Computed values

When trigonal Ni₂AlSi₂ (P3̄m1) is calculated with RPA@r2SCAN, the ΔH_f is -0.32 eV/atom.